Computed values

Within DFT (r2SCAN), AgBe2BTe4 in I-42m is found to have a shear modulus of 35 GPa and a Young's modulus of 89 GPa.